{"compound": "(0001) CsPt₂Te₃ surface", "space_group": "R3̄m", "method": "r²SCAN+rVV10", "E_surf [J/m²]": 0.18}
{"compound": "CaPbTe₂", "space_group": "R3̄m", "method": "r²SCAN+rVV10", "G-modulus [GPa]": 25, "E-modulus [GPa]": 64}
{"compound": "MoO₂Sc", "space_group": "P2₁/m", "system": "no spin", "method": "DFT-r2SCAN", "density ρ [g/cm3]": 5.34, "cohesive energy [eV per atom]": 6.44, "density of states at the Fermi level [per eV per atom]": 0.07}
{"compound": "C₃Ti₄", "space_group": "C2/m", "system": "Cu as a dilute alloying solute", "method": "DFT-r2SCAN", "binding energy of the copper–vacancy complex [eV]": 0.15}
{"compound": "Ca₃Cd", "space_group": "Pm3̄m", "method": "DFT-r2SCAN", "net magnetic moment μ [μ_B/atom]": 0.00}
{"compound": "(100) layered perovskite MoO₄Sr₂ surface", "method": "DFT-r2SCAN", "E_surf [J/m²]": 1.15}
{"compound": "MgZn3S4", "space_group": "P-43m", "system": "face: (1 1 1)", "method": "a learned potential, on slabs that it relaxed and DFT didn't", "weighted surface energy ⟨γ⟩ from the Wulff construction (slabs optimised with an ML potential, not with DFT) [J/m²]": 0.68, "surface area share of the dominant form in the equilibrium morphology (slabs relaxed by ML potential, not DFT) [%]": 97, "flatness of the Wulff polyhedron based on surface slabs relaxed only with a machine-learned force field": 1, "elongation of the Wulff construction from slabs optimized with a machine learning interatomic potential but not with DFT": 1, "sphericity of the equilibrium crystal shape from slabs relaxed with a machine-learning potential rather than DFT": 0.913, "{111} contribution to the surface area of the equilibrium crystal shape (ECS), from slabs optimized with an ML potential rather than DFT [%]": 0.00}
{"compound": "orthorhombic Cl₉Cs₃Sb₂", "method": "r²SCAN, of the electrons alone, at long wavelengths", "real part of the refractive index": 1.916, "Δn": 0.021}
{"compound": "NThZr₃", "space_group": "Pmn2₁", "method": "DFT-r2SCAN", "net magnetic moment μ [μ_B/atom]": 0.00}
{"compound": "CoIn₈", "space_group": "P6̄2m", "method": "DFT-r2SCAN", "remark": "the magnetic order is undecided", "site magnetic moment (max.) [μ_B]": 0.63, "saturation magnetization [T]": 0.00, "spin polarization ratio at the Fermi energy (absolute value) [%]": 0.00, "magnetic energy difference ΔE = E_other − EFM (lowest-energy other order) [meV per magnetic atom]": -4}
{"compound": "Mn₂Se₄Zn", "space_group": "Fd3̄m", "method": "DFT-r2SCAN", "G-modulus [GPa]": 19, "E-modulus [GPa]": 51}
{"compound": "C₃Nb₂Ta", "space_group": "Immm", "method": "DFT-r2SCAN", "E_form [eV per atom]": -0.66}
{"compound": "Pt3Si2", "space_group": "Cmcm", "system": "(130) surface", "method": "the study of adsorption in HSE06 (starting from r²SCAN's structures)", "HSE06 adsorption energy of H [eV]": -0.40, "E_ads of CO (HSE06) [eV]": -0.795, "HSE06-calculated ΔE_H* − ΔE_CO* [eV]": 0.40}
{"compound": "As₂BCs₃", "space_group": "C2/c", "method": "DFT-r2SCAN", "net magnetic moment μ [μ_B/atom]": 0.00}
{"compound": "(010) Al₄Ir₃Mn surface", "space_group": "Pmmm", "method": "DFT-r2SCAN", "E_surf [J/m²]": 1.68}
{"compound": "GaRbSe₃", "space_group": "P2₁/c", "method": "r²SCAN+rVV10, with faces that a learned potential relaxed and DFT didn't", "formation energy of a 5 nm nanoparticle from MLIP-relaxed slabs (no DFT relaxation) [eV per atom]": -0.826}
{"compound": "Ag₃F₇In", "space_group": "C2/c", "method": "DFT-HSE06", "calculated min. direct gap [eV]": 1.70, "calculated E_gap with SO coupling [eV]": 1.63}
{"compound": "HfS₅Y₂", "space_group": "Pnma", "method": "r²SCAN+rVV10", "K0 [GPa]": 95}
{"compound": "orthorhombic CoLa₂O₄", "method": "DFT-r2SCAN", "equilibrium crystal shape (ECS) elongation": 1.092, "flatness of the Wulff polyhedron": 1.06, "percentage area of the main crystallographic form in the equilibrium habit [%]": 32, "area-weighted mean surface energy from the Wulff construction [J/m²]": 1.02, "formation energy at a particle size of 5 nm [eV per atom]": -2.834, "degree of sphericity of the equilibrium crystal habit": 0.95}
{"compound": "ordered Hf₀.₁₂₅Zr₀.₈₇₅MoO₄", "space_group": "I4̄2m", "method": "r²SCAN+U", "K0 [GPa]": 271}
{"compound": "Y12Co6Si", "space_group": "Im-3", "system": "(211) surface", "method": "DFT-r2SCAN", "vacuum work function [eV]": 3.04}
{"compound": "Sb₃Te₂", "space_group": "P3̄m1", "method": "DFT-PBEsol", "density ρ [g/cm3]": 6.67, "energy relative to the most stable decomposition products [meV per atom]": 3, "density of states at the Fermi level [per eV per atom]": 0.05}
{"compound": "(101) AgInSeTe surface", "space_group": "I2₁2₁2₁", "method": "r²SCAN+rVV10", "E_surf [J/m²]": 0.43}
{"compound": "ordered Cd₀.₇₅Zn₀.₂₅Te", "space_group": "I4̄2m", "system": "Fe interstitial defect (Feᵢ)", "method": "the study of a defect (r²SCAN, against HSE06's band edges)", "defect formation energy for a midgap Fermi level, minimized over the allowed atomic chemical potentials [eV]": 1.99, "interstitial E_f at EF = Eg/2 (elemental chemical potential) [eV]": 1.99}